Computed values

Hf3Zr2CN4 (I4/mmm), (110) surface, 6.8 Å film / HSE (remark: doubtful) / near-Fermi-level density of states (DOS, window half-width ≈ 0.2 eV) 0.193 states/eV per atom
GeSSe (P2₁/c), sheet, 2 layers / r²SCAN+D3(BJ) / E_vac − E_CBM 3.95 eV
Co₄Pt₅Cu (P4/mmm) / r²SCAN / net magnetization 1.00 μB per atom
Sc₂HfSiO₇ (Cm), V_Hf[0], 44-atom cell, from the pure elements / HSE / defect formation enthalpy ΔH_f 17.08 eV